1. CoNi3Si8 (Pm-3m), neutral Si vacancy, 24-atom cell, from the pure elements: GGA-PBEsol formation energy 1.8 eV
2. AlIn2NSb2 (P3m1, #156), neutral In vacancy (4-fold site), 24-atom simulation cell, with respect to the elemental phases: GGA-PBE (remark: doubtful: it includes the strain energy of another functional's geometry) formation energy -0.2 eV
3. TaSiAs (P4/nmm, #129), neutral Si vacancy, 24-atom simulation cell, with respect to the elemental phases: SevenNet-l3i5 (machine-learned potential) formation energy 2.0 eV
4. BiSb3Se3Te3 (P1, #1), neutral antisite Sb on the Te sublattice (next to 3 Sb), 30-atom simulation cell, with respect to the elemental phases: GGA-PBE formation energy 0.7 eV
5. barium zirconium tin oxide (Ba2ZrSnO6) (I4/m, #87), neutral antisite Zr on the Ba sublattice, 30-atom simulation cell, with respect to the elemental phases: GGA-PBEsol formation energy 2.1 eV
6. graphite (C) (P63/mmc), neutral H interstitial, 36-atom cell, from the pure elements: rev-vdW-DF2 formation energy 1.6 eV
7. tantalum tungsten molybdenum phosphide (Ta2WMoP4) (Amm2, #38), neutral Ta vacancy (site 2 of 2), 24-atom simulation cell, with respect to the elemental phases: r2SCAN+SOC (remark: doubtful: it includes the strain energy of another functional's geometry) formation energy 3.4 eV
8. ruthenium cobalt nickel germanide (RuCoNi2Ge4) (Pm, #6), neutral Co vacancy (site 2 of 2), 32-atom simulation cell, with respect to the elemental phases: r²SCAN (remark: doubtful: it includes the strain energy of another functional's geometry) formation energy 0.7 eV
9. HfTiSe4 (P-3m1), neutral Hf vacancy, 24-atom cell, from the pure elements: rev-vdW-DF2 formation energy 6.6 eV
10. TaWS2Se2 (P-6m2), neutral Se vacancy, 24-atom cell, from the pure elements: PET-OMat-S (machine-learned potential) (remark: doubtful: it includes the strain energy of another functional's geometry) formation energy 2.1 eV
11. 2H-SiC (P6_3mc, #186), neutral antisite Si on the C sublattice, C-rich limit, 36-atom supercell: GGA-PBEsol formation energy 4.7 eV
12. Hf2ZrCN2 (I4/mmm), neutral Zr vacancy, 30-atom cell, from the pure elements: SevenNet-0 (machine-learned potential) formation energy 4.5 eV
13. indium aluminum arsenide (In2Al5As7) (I-4m2, #119), neutral antisite Al on the As sublattice (site 4 of 4), 28-atom simulation cell, with respect to the elemental phases: PET-OMat-S+D3(BJ) (machine-learned potential) formation energy 3.5 eV
14. Th2N2Se (I4/mmm, #139), neutral Th vacancy, 25-atom simulation cell, with respect to the elemental phases: r²SCAN formation energy 12.8 eV
15. lithium cadmium tin germanide (Li2CdSnGe2) (R3m, #160), neutral Li vacancy (10-fold site), 24-atom simulation cell, with respect to the elemental phases: SevenNet-l3i5 (machine-learned potential) formation energy 0.9 eV
16. ordered Sr0.25Ca0.75Pb3 (Im-3m, #229), neutral N at an interstitial site, 32-atom simulation cell, with respect to the elemental phases: PET-MAD-S 1.6 (machine-learned potential) formation energy 2.8 eV
17. cubic AlN (F-43m, #216), neutral H at an interstitial site, N-rich limit, 32-atom supercell: LDA (remark: doubtful: it includes the strain energy of another functional's geometry) formation energy 2.7 eV
18. Si5C (C2/m), neutral Si vacancy (site 3 of 5), 24-atom cell, C-rich: GGA-PBEsol (remark: doubtful: it includes the strain energy of another functional's geometry) formation energy 2.8 eV
19. Ca6PBiCl6 (P4/mmm, #123), neutral antisite P on the Cl sublattice (site 3 of 3), 28-atom simulation cell, with respect to the elemental phases: GGA-PBE formation energy 4.6 eV
20. Al4SiO8 (C2/m, #12), neutral Al self-interstitial, 26-atom simulation cell, with respect to the elemental phases: GGA-PBE (remark: doubtful: it includes the strain energy of another functional's geometry) formation energy 3.6 eV
21. rhodium oxide (RhO2) (P4_2/mnm, #136), neutral Rh vacancy, O-rich limit, 24-atom supercell: SevenNet-0 (machine-learned potential) formation energy 2.4 eV
22. indium gallium aluminum arsenide (InGaAlAs3) (Imm2, #44), neutral As vacancy (next to 2 Al and 2 Ga), 30-atom simulation cell, with respect to the elemental phases: optB86b-vdW (remark: doubtful: it includes the strain energy of another functional's geometry) formation energy 3.4 eV
23. ordered Ge0.75Si0.25O2 (C2, #5), neutral antisite Si on the Ge sublattice (site 1 of 2), 24-atom simulation cell, with respect to the elemental phases: PBEsol+D3(BJ) formation energy -3.6 eV
24. yttrium indium gallium oxide (YIn2GaO6) (R3, #146), neutral antisite Ga on the Y sublattice, 40-atom simulation cell, with respect to the elemental phases: r²SCAN (remark: doubtful: it includes the strain energy of another functional's geometry) formation energy 5.5 eV